compound  system  theory  remark  log₁₀ of the reaction probability per gas-surface collision at 300 °C, without blocking by the layer
dissociation of adsorbed HCOOH into HCOO* and H* on Ru(0001) bearing 2.9 trimethylenemethane per nm²  1.02 nm² cell, tmm: trimethylenemethane  harmonic transition-state theory on RPBE//rev-vdW-DF2  the barrier may be too high, as the path starts above the reactants' lowest state; any barrier to entering the layer is left out  -14.4
decomposition of surface-bound CH$_3$CH$_2$I to surface-bound C$_2$H$_5$ and I on Mo(110) with 5.3 coadsorbed Br atoms per nm²  1.12 nm² surface supercell  harmonic transition-state theory on optB88-vdW//rev-vdW-DF2  the same calculation in rev-vdW-DF2 missed its lab check on clean surfaces' barriers; the layer rearranges into a higher form than its reference, and a lower one may exist; any barrier to entering the layer is left out  0.0